Computed values

With DFT (PBE), we obtain for GeTiCSn in Pmm2 (on the lattice of GeSiCSn) a density of states within about 0.2 eV of the Fermi energy of 0.528 states/eV per atom and an average v_F of 4.692 10⁵ m/s.

Calculations on L12 PdCu3 in Pm-3m (+1% biaxial strain in the (111) plane) with LDA (VWN) yield a density of states within about 0.2 eV of the Fermi energy of 0.374 states/eV per atom and an average v_F of 6.297 10⁵ m/s.

With r2SCAN meta-GGA, we obtain for IrPdSi2 in Pmn21, No. 31 ((001) in-plane biaxial strain of +3%, no out-of-plane cell relaxation) a density of states within about 0.2 eV of the Fermi energy of 0.166 states/eV per atom, a strain energy per atom of 34.81 meV per atom and a mean biaxial stress (tension positive) of 11.90 GPa.

With MS2, we obtain for Zr2NbRu3Si3 in Amm2 (-3% uniaxial strain along [010]) a density of states within about 0.2 eV of the Fermi energy of 0.564 states/eV per atom.

With DFT (PBE), we obtain for Nb2CN in P4/nmm, No. 129 (uniaxially strained by -1.6% along [001]) a density of states within about 0.2 eV of the Fermi energy of 0.422 states/eV per atom and a uniaxial stress (+ tensile, − compressive) of -10.47 GPa.

Calculations on V2W3N5 in P-6m2 with r2SCAN meta-GGA yield a density of states within about 0.2 eV of the Fermi energy of 0.372 states/eV per atom.

Calculations on Hf2Mo2CN3 in R-3m, No. 166 with SCAN yield a density of states within about 0.2 eV of the Fermi energy of 0.435 states/eV per atom.

Calculations on bcc iron with DFT (PBEsol) yield a density of states within about 0.2 eV of the Fermi energy of 0.949 states/eV per atom, an average v_F of 4.164 10⁵ m/s, a spin polarisation in the vicinity of the Fermi level of 44.46 %, a modulus of rigidity (Hill average) of 104.2 GPa, an aggregate Young's modulus Y (VRH) of 270.9 GPa and an elastic stiffness coefficient c11 of 328.5 GPa. As measured, it has a shear modulus of 84 GPa (α, bcc), a Young's modulus of 211 GPa (electrolytic iron) and a C11 of 237 GPa (bcc, 250 K).

Calculations on TaCo2Al in P4/mmm, No. 123 with DFT (PBEsol) yield a density of states within about 0.2 eV of the Fermi energy of 0.750 states/eV per atom and an average v_F of 3.606 10⁵ m/s.

With DFT (PBE), we obtain for cobalt aluminide in R-3m, No. 166 a density of states within about 0.2 eV of the Fermi energy of 0.880 states/eV per atom, an average v_F of 3.442 10⁵ m/s, a spin polarisation in the vicinity of the Fermi level of -38.09 %, a maximum local spin moment of 0.720 μB and an E − E(P2/m) of 175.0 meV per atom.

With MS2, we obtain for Ir3MgN in Pm-3m, No. 221 a density of states within about 0.2 eV of the Fermi energy of 0.791 states/eV per atom.

Calculations on KNi2Se2 in I4/mmm, No. 139 ((001) plane strained biaxially by +2.4%) with DFT-LDA yield a density of states within about 0.2 eV of the Fermi energy of 1.032 states/eV per atom.

With DFT-LDA, we obtain for Ni3Au3Sn2 in Pm (on the lattice of Ni3Cu3Sn2) a density of states within about 0.2 eV of the Fermi energy of 0.428 states/eV per atom.

With DFT (PBE), we obtain for beryllium silicon nitride in P-6m2, No. 187 a density of states within about 0.2 eV of the Fermi energy of 0.105 states/eV per atom.

Calculations on CdCuS2 in R3m, No. 160 with DFT (PBE) yield a density of states within about 0.2 eV of the Fermi energy of 0.527 states/eV per atom.

With DFT-LDA, we obtain for PtCuAl in Fmmm (remark: doubtful) a density of states within about 0.2 eV of the Fermi energy of 0.290 states/eV per atom.

With rVV10, we obtain for HfV in P-6m2, No. 187 a density of states within about 0.2 eV of the Fermi energy of 1.476 states/eV per atom, an average v_F of 2.250 10⁵ m/s, a spin polarisation in the vicinity of the Fermi level of 50.28 % and a maximum local spin moment of 1.006 μB.

Calculations on SnGe in Imm2, No. 44 with DFT-LDA yield a density of states within about 0.2 eV of the Fermi energy of 0.118 states/eV per atom.

Calculations on AuBiTe2 in P3m1, No. 156 with DFT (PBE) yield a density of states within about 0.2 eV of the Fermi energy of 0.288 states/eV per atom and an average v_F of 4.222 10⁵ m/s.

With DFT-LDA, we obtain for La2VRuO6 in P4/mmm, No. 123 (remark: not the ground state; doubtful) a density of states within about 0.2 eV of the Fermi energy of 0.511 states/eV per atom.

With DFT (PBE), we obtain for FeCoNi in Imm2, No. 44 a density of states within about 0.2 eV of the Fermi energy of 1.097 states/eV per atom, an average v_F of 2.510 10⁵ m/s, a spin polarisation in the vicinity of the Fermi level of -67.94 % and a maximum local spin moment of 2.543 μB.

With DFT-LDA, we obtain for Nb2W2Mo in C2/m, No. 12 ((001) plane strained biaxially by -3%) a density of states within about 0.2 eV of the Fermi energy of 0.493 states/eV per atom, a strain energy per atom of 32.53 meV per atom and a mean biaxial stress (tension positive) of -11.04 GPa.

With DFT (PBEsol), we obtain for Ti3MoN2 in Imm2, No. 44 a density of states within about 0.2 eV of the Fermi energy of 0.700 states/eV per atom.

With DFT (PBEsol), we obtain for TiSi in Cmmm (-3% biaxial strain in the (001) plane) a density of states within about 0.2 eV of the Fermi energy of 0.507 states/eV per atom, a strain energy per atom of 19.14 meV per atom and a mean biaxial stress (tension positive) of -7.052 GPa.